crystal & case & functional & remark & result \\
\hline
reaction Hf(MeCp)(NH3)* → Hf(MeCp)* + NH3* on Hf/N-terminated HfN(100) & - & optB88-vdW//rev-vdW-DF2 & this method puts whole depositions too far uphill & reaction energy at infinite separation of the adsorbed species -0.31 eV \\
Si(100)-(2×1), with one F on each dimer atom & etch step (*Si)2(*SiF)SiF → the surface without it + SiF2(g) (SiF2 leaving, with its neighbour's F; biaxially strained by +2%), 1.23 nm² cell & HSE06-D3(BJ)//r2SCAN+rVV10 & r2SCAN+rVV10 missed its lab check on desorption; for the first to leave a perfect terrace & rxn energy (to sep. products) 5.23 eV; E_des of the gaseous product 0.43 eV \\
surface reaction CH3OH_ads → CH3O_ads + H_ads on Rh(111) with 11.9 × 10¹⁴ cm⁻² of preadsorbed F & periodic surface cell of 1.01 square nanometres & r2SCAN+rVV10//rev-vdW-DF2 & not checked against measurements; the slab's lower magnetic state isn't used & reaction energy at infinite separation of the adsorbed species 1.46 eV \\
the reaction Ti(N(CH3)2)2Cl2* + H* → Ti(N(CH3)2)Cl2* + HN(CH3)2* on Si-terminated C49-TiSi2(021) (axes a < c < b) & - & r2SCAN+rVV10//rev-vdW-DF2 & this method puts whole depositions too far uphill & reaction energy at infinite separation of the adsorbed species 0.21 eV \\
reaction Al(CH3CH(CH2)CH3)3Cl* + Ni(tmeda)Cl* → Ni(CH3CH(CH2)CH3)(tmeda)Cl* + Al(CH3CH(CH2)CH3)2Cl* on Al-terminated NiAl(100) & tmeda: tetramethylethylenediamine & rev-vdW-DF2 & this method puts whole depositions too far uphill & reaction energy at infinite separation of the adsorbed species 2.16 eV \\
reaction CH3* → CH2* + H* on Si-terminated NiSi2(111) precovered with 3.5 CH3 per nm² & periodic surface cell of 1.15 square nanometres & optB88-vdW//rev-vdW-DF2 & not checked against measurements & reaction energy at infinite separation of the adsorbed species 0.89 eV \\
BPSG with an atomic ratio B:P:Si = 3:2:14 (modeled as Si28B6P4O75) & reaction P-O + HCl → P-Cl + H-O of one molecule with one P-O bond, at a representative 1.56 Å P–O bond, attacked P coordinated by 4 O, leaving O by 1 P and 1 Si, P–O–Si angle 147° & r2SCAN+rVV10 & this method missed its lab check on reaction energies; the glass is a bond-switching model & product-state energy with the free molecule plus empty glass as the zero of energy (negative = more stable) 0.41 eV \\
chlorinated m-HfO2(-111), Cl areal density 9.2 × 10¹⁴ cm⁻² & ligand transfer Cl* + Zn(C2H5)2 → C2H5* + ZnCl(C2H5), which hands C2H5 to a top Hf atom (originally bonded to 4 O and 3 Cl), in-plane supercell area: 1.31 nm2 & ωB97M-V//r2SCAN+rVV10 & not checked against measurements; a far lower form of the product probably exists; includes the strain of a crowded layer; the product has a lower form & ΔE_rxn (separated reactants → separated products) 0.92 eV \\